Simulation summary

When bromine on the germanium site in zinc blende Ge0.5Si0.5 (F-43m) is calculated with HSE06, the closest bromine–silicon distance, charge state -1 is 2.40 angstrom and the Br off-site displacement, q = -1 is 1.29 angstrom.
We ran DD-RSH-CAM on bromine on the carbon site in 3C-SiC (F-43m) and found that its closest bromine–silicon distance, charge state +3 is 2.32 angstrom, its Br off-site displacement, q = +3 is 0.00 angstrom, its closest bromine–silicon distance, charge state +2 is 2.34 angstrom, its Br off-site displacement, q = +2 is 0.01 angstrom, its closest bromine–silicon distance, charge state +1 is 2.36 angstrom and its Br off-site displacement, q = +1 is 0.01 angstrom.
When bromine on the oxygen site in zircon (ZrSiO4) is calculated with r²SCAN, the closest bromine–silicon distance, charge state +1 is 2.17 angstrom, the Br off-site displacement, q = +1 is 0.44 angstrom, the closest bromine–zirconium distance, charge state -1 is 2.48 angstrom and the Br off-site displacement, q = -1 is 0.33 angstrom.
When bromine on the nitrogen site in α-Si3N4 (P31c) (at the 6c position, 3 × Si at ⟨d⟩ = 1.73 Å) is calculated with DD-RSH-CAM, the closest bromine–silicon distance, charge state +2 is 2.23 angstrom, the Br off-site displacement, q = +2 is 0.53 angstrom, the closest bromine–silicon distance, charge state 0 is 2.39 angstrom, the Br off-site displacement, q = 0 is 1.88 angstrom, the closest bromine–silicon distance, charge state -1 is 2.41 angstrom and the Br off-site displacement, q = -1 is 2.16 angstrom.